r2SCAN+rVV10 run on amorphous organosilica (SiCOH) with a quarter of its siloxane linkages replaced by Si-CH₂-Si (represented by Si₃₂C₁₆O₄₈H₃₂), reaction Si-O + CH3OH → Si-OCH3 + H-O of one molecule with one Si-O bond, cleavage of one 1.64 Å bond chosen for a low-lying product, between an attacked Si bonded to 3 O and 1 C and a leaving O bridging 2 Si at an angle of 135° (remark: this method missed its lab check on reaction energies; the glass is a bond-switching model) finished: net reaction energy E_rxn (reference: molecule in vacuum and empty glass matrix, negative values favorable) = -0.27 eV
LAK on r2SCAN geometries run on amorphous Ga2O3, O atom (bonded to 3 Ga; 3.72 Å from the defect) at an O vacancy holding one H (charge -1; as H on metal; the missing O was bonded to 3 Ga; nearest metals Ga at 1.6 Å, Ga at 1.9 Å, Ga at 2.1 Å, Ga at 3.2 Å and Ga at 3.4 Å) (remark: such values missed their lab check; a learned potential made the glass; metals trap two of the electrons) finished: ¹⁷O NMR quadrupolar coupling parameter C_Q = 5.25 MHz
HSE run on wurtzite AlN (P63mc), Be on Al's site next to a vacancy of N, charge -1, spin 1/2, about Cs symmetry, nucleus: Al with 3 N at 1.92 to 1.96 Å, 2.98 Å from the atom with the most spin, mean of 2 alike finished: atomic spin population (Voronoi partitioning) = 0.156 electrons, site-projected net spin of s character (PAW sphere) = 0.009 electrons, spin-up minus spin-down p occupation in the atom's PAW sphere = 0.027 electrons, atomic d spin population ρd (PAW sphere) = 0.015 electrons
ωB97M-V/SMD//B3LYP-D4 run on second transition state (TS2) in the mechanism by which HBr cleaves the W–O bond of WO₂(OH)-OWO₂OH (a cluster representing WO₃) in water, 3 further explicit waters, etchant at 1 mol/L, its parts already together, a path on which the metal first binds the new group; at this point: 2 H transfers finished: W-O Wiberg bond order (bond to the leaving group) = 0.91, intrinsic atomic orbital partial charge on the central tungsten atom = 1.93 e, q_IAO(leaving O) = -0.84 e
r²SCAN run on amorphous indium-gallium oxide (2:1 In:Ga), In atom (bonded to 6 O; 2.48 Å from the defect) at an O vacancy (charge +2; the missing O was bonded to 2 In and 1 Ga; nearest metals Ga at 2.0 Å, In at 2.3 Å, In at 2.5 Å, Ga at 2.7 Å and In at 3.0 Å) (remark: such values missed their lab check, which had only other elements; a learned potential made the glass) finished: ¹¹⁵In quadrupolar coupling constant C_Q = -232 MHz, electric field gradient asymmetry parameter = 0.82
collision-limit rate theory on ωB97M-V//ωB97X-D3(BJ) run on vapor-phase ligand metathesis of Sc(C₂H₅)₂Br with Zn(C₂H₅)₂ giving Sc(C₂H₅)₃ and Zn(C₂H₅)Br (remark: not checked against measurements; no saddle was found, and the real rate may be far lower) finished: upper bound on log₁₀(k∞/k_coll) at 100 °C = -9.5, upper bound on log₁₀(k∞/k_coll) at 200 °C = -7.4, upper bound on log₁₀(k∞/k_coll) at 300 °C = -6.1, upper bound on log₁₀(k∞/k_coll) at 400 °C = -5.1
r2SCAN+rVV10 run on Q³ α-cristobalite SiO₂(101) surface (4.9 SiOH nm⁻²), band of the Si-O stretch of OH bonded to Mg and Si (one mode per cell) at the reacting site after the step O-SiMe3* + MgCp2 → O-Mg(C5H5)* + Si(C5H5)Me3 (earlier: SiMe3(NMe2) binds at O-H and loses NMe2 as HNMe2), 1.6 nm² supercell (remark: such values missed their lab check in r2SCAN+rVV10; the product may have lower forms) finished: band position (harmonic approximation) = 855 cm-1, harmonic wavenumber after deuteration (H → D) = 863 cm-1
HSE06-D3(BJ)//r2SCAN+rVV10 run on clean Ge(001)-(2×1) apart from the reaction site, reaction SiH2Cl* → SiHCl* + H* (decomposition of an adsorbed fragment; the group's H moves to a surface Ge atom that is bonded to its site, and its Si atom bonds to a surface Ge atom that is bonded to its site) at neighbouring atoms of two dimers in one row (Ge-SiH2Cl and Ge-Cl), surface cell area 2.56 nm² (remark: r2SCAN+rVV10 missed its lab check on barriers; a state with two lone dangling bonds may have a lower, spin-polarized form; the reference surface relaxed to a lower form) finished: forward reaction barrier, Ea,fwd = 0.77 eV
ωB97M-V/SMD//B3LYP-D4 run on first intermediate in the aqueous cleavage of the Hf-O bond of Hf(OSiH3)2(OH)-OSiH3 (a cluster model of a silicate of Hf) by HF, 3 further explicit waters, etchant at 1 mol/L, a path on which the metal first binds the new group; at this point: with the bond whole and a new group other than water on the metal finished: Hf-O Wiberg bond order (bond to the leaving group) = 0.61, intrinsic atomic orbital partial charge on the central hafnium atom = 1.75 e, q_IAO(leaving O) = -0.98 e, Wiberg bond index (WBI) for the new Hf-F bond = 0.65
BEEF-vdW on rescaled rev-vdW-DF2 geometries run on Cl diffusion into the Ti(0001) surface, 1.9 × 10¹⁴ Cl atoms/cm², from the preferred adsorption site to the preferred site up to 2.15 Å below the surface (remark: not checked against measurements; magnetic, but relaxed without spin) finished: energy barrier for the entire pathway, neglecting zero-point vibrational energy = 3.48 eV
rev-vdW-DF2 run on Ni(CO)₂ on NiSi₂(111) with Si termination and an Ni precoverage of 15.6 per nm², 1.15 nm² surface supercell finished: q_Bader(ads) = -0.28 e, Δφ on adsorption = 0.42 eV, highest harmonic vibrational frequency of the adsorbate = 1910 cm-1
LC-ωPBE-D3(BJ)/SMD//B3LYP-D4 run on cleavage of the Ge–O bond by HCl in water for the Ge(OH)-OGeOH cluster model of GeO, with 3 extra water molecules treated explicitly, 1 mol L⁻¹ preassembled etchant, via an associative pathway (remark: this method missed its lab check) finished: relative Gibbs energy of the post-reaction complex (25 °C, separated reactants as zero) = -34.1 kJ/mol
LAK ΔSCF on r2SCAN geometries run on amorphous In-Ga-Zn oxide (In:Ga:Zn = 2:1:3), O atom (neighbours Zn at 1.92 Å (which has 4 O), Zn at 2.00 Å (4 O), Zn at 2.16 Å (4 O), In at 2.16 Å (5 O); 2.33 Å from the defect) at an O vacancy holding one H (charge +1; as H on metal; the missing O was bonded to 3 In and 1 Zn; nearest metals In at 2.0 Å, Zn at 2.3 Å, In at 2.4 Å, In at 2.5 Å and Zn at 2.8 Å) (remark: not checked against measurements; a learned potential made the glass; without the cell's charged background, about 0.2 eV higher per unit of positive charge) finished: O 1s core-level binding energy shift relative to the O average in the defect-free film = -0.36 eV
DD-r2SCAN run on 4H-SiC (P63mc), P on C's site next to a vacancy of C, on the quasi-cubic site of C and the quasi-cubic site of C, net spin 0 μB at charge +3 and 1 μB at charge +2 (remark: the pair isn't bound at some charges) finished: configuration coordinate displacement ΔQ for the +3/+2 transition = 1.66 amu^½ Å, ΔR_max between charge states +3 and +2 = 0.20 Å
rev-vdW-DF2 run on bare Cu(110), ordered monolayer of the carboxylic acid C5H10O2 (R-COOH → RCOO* + ½ H2, R = butyl), 5.58 molecules per nm², 1 per cell (remark: this kind of calculation missed its lab check; such changes were mostly too negative; a thicker slab binds a little more weakly) finished: Φ_coated − Φ_uncoated = -0.19 eV
RPBE//rev-vdW-DF2 run on the reaction SiHCl3* → SiHCl2* + Cl* on Co/Si-terminated CoSi(100) precovered with 4.3 PF3 per nm², 1.17 nm² cell (remark: an adsorbed state may be short-lived; the saddle has no imaginary mode on a rigid slab; an earlier saddle may be higher; the reactant is unbound in this method, so this means little) finished: forward barrier Ea,fwd, referenced to the adsorbed reactant = 2.57 eV